Calculations on V2Pd in P4/nmm with PBEsol yield a density of states within about 0.4 eV of the Fermi level of 0.937 states/eV per atom. With LDA, we obtain for monoclinic ZrSnS₄ in C2/m, no. 12 a volume of 21.4 Å³ per atom. Calculations on TiNbMoCu in Pmmm (1 + 1 superlattice) with PET-OMat-S (machine-learned potential) yield a bulk modulus of 160 GPa. With r2SCAN, we obtain for InCrFBr2 in P4/mmm a lattice constant a of 5.458 Å, a lattice constant c of 3.952 Å, a density of 4.875 g/cm³, a mean distance to the nearest neighbour of 2.556 Å and a mean distance from Br to its 2 nearest neighbours of 2.729 Å. Calculations on tetragonal Ti₄CrWGa₄ in P4/m, no. 83 with BLYP yield a density of states within about 0.4 eV of the Fermi level of 0.669 states/eV per atom, a spin polarisation near the Fermi level of -18.13 % and a largest spin moment on one atom of 2.580 μB. Calculations on MnFeB in P4/mbm (1 + 1 superlattice) with PBEsol yield a volume of 8.5 Å³ per atom. With mBEEF, we obtain for hexagonal HfNbCS in P6̄m2, no. 187 a density of states within about 0.4 eV of the Fermi level of 0.316 states/eV per atom. With MACE-MPA-0 (machine-learned potential), we obtain for MnCu4ZnIn2 in P4/mmm (remark: doubtful: it relaxed to a cell whose proportions differ from the given one's by over 8%) an elastic constant C44 of 56.18 GPa, a highest zone-centre vibration of the computed cell of 191.4 cm⁻¹, a Poisson's ratio (Hill average) of 0.378, a longitudinal speed of sound in a polycrystal of 4.113 km/s, a transverse speed of sound in a polycrystal of 1.822 km/s and an elastic Debye temperature of 247.7 K.